Simulation summary

added Zr atom in a-Ru<sub>37</sub>Ta<sub>37</sub>N<sub>26</sub>, initial guess: largest voids, structure relaxed, mean across sites by PBEsol on r²SCAN geometries (remark: not checked against measurements; a learned potential made the glass) → heat of solution relative to bulk Zr -0.90 eV
TiSi in #62, Zn<sub>i</sub> center by PBEsol on r²SCAN geometries (remark: not checked against measurements) → heat of solution of Zn from bulk zinc 3.63 eV
an extra Ni atom in amorphous SiOₓ with x = 1.75, charge 0, mean over cells' lowest sites by r²SCAN+rVV10 on r²SCAN geometries (remark: not checked against measurements; the glass is a bond-switching model) → heat of solution relative to bulk Ni 2.10 eV, solution energy relative to a free Ni atom -2.75 eV
a-Zr<sub>2</sub>Al<sub>2</sub>O<sub>7</sub>, one triplet O2 molecule, guest in the most stable position of one cell, its centre 1.71 Å from the nearest atom of the empty glass, nearest guest–host pair O–O at 2.21 Å by rev-vdW-DF2 on r²SCAN+rVV10 geometries (remark: not checked against measurements; a learned potential made the glass; the search can miss sites where the gas takes an electron or reacts; the gas is partly an ion, which semilocal DFT favours; some of the gas's spin passes to the glass) → incorporation energy E<sub>inc</sub> (free-gas reference, negative means bound) 1.51 eV
Ta2N in P-31m, P trapped at a vacancy of N, the lowest of the inequivalent N sites, P next to 6 Ta, including the vacancy's formation, P taken from PH3 with release of H2, removed N referred to the pure element by r2SCAN meta-GGA (remark: not checked against measurements) → E<sub>sol</sub> (no ZPE) 3.32 eV, ZPE-corrected solution energy 3.17 eV
an extra V atom in amorphous Ta50N32O18, relaxed from the largest voids, mean over sites by RPBE on r²SCAN geometries (remark: not checked against measurements; a learned potential made the glass; an estimate, as the glass settled further at some sites) → heat of solution relative to bulk V 0.42 eV
Ti<sub>2</sub>N in #136, Cl<sub>i</sub> center, preferred site, Cl chemical potential from Cl<sub>2</sub>(g) by r²SCAN+rVV10 on rescaled r²SCAN geometries (remark: not checked against measurements; the lowest interstitial has a host atom off its site, which may take a high barrier to reach; in the undisturbed crystal it would dissolve less, bind to vacancies more strongly and perhaps move faster) → E<sub>sol</sub> (no ZPE) 1.37 eV, ZPE-corrected solution energy (ZPE from r2SCAN) 1.43 eV
an extra Ca atom in amorphous La2O3, charge +2, Fermi level at mid-gap, mean over cells' lowest sites by r²SCAN+rVV10 on r²SCAN geometries (remark: not checked against measurements; a learned potential made the glass; the glass settled further in some cells) → heat of solution relative to bulk Ca -3.80 eV, solution energy relative to a free Ca atom -6.04 eV
added Ir atom in a-Si<sub>2</sub>N<sub>2</sub>O, charge state q = +2, electron chemical potential at midgap, average over the cells' most stable sites by HSE06 on r²SCAN geometries (remark: not checked against measurements; a learned potential made the glass; the guest binds to a flaw of the glass in some cells) → solution energy relative to a free Ir atom -1.00 eV
added Sn atom in a-TiO<sub>2</sub>, charge state q = +4, electron chemical potential at midgap, average over the cells' most stable sites by HSE06 on r²SCAN geometries (remark: not checked against measurements; a learned potential made the glass) → solution energy relative to a free Sn atom -6.62 eV
MoN in Pnma, Au on N's site, rich limits set by the pure elements or spontaneous vacancies, ignoring other compounds by optB86b-vdW on r²SCAN geometries (remark: not checked against measurements; the perfect host can distort, which makes this less sure) → heat of solution of bulk gold at the Mo-rich limit 5.94 eV, heat of solution of bulk gold at the N-rich limit 7.01 eV
Mo<sub>3</sub>Si in #223, Fe<sub>Mo</sub> center, chemical potentials bounded by the elemental phases or spontaneous vacancy formation, competing compounds not considered by optB86b-vdW on r²SCAN geometries (remark: not checked against measurements) → heat of solution of bulk iron at the Mo-rich limit 0.86 eV, heat of solution of bulk iron at the Si-rich limit 0.45 eV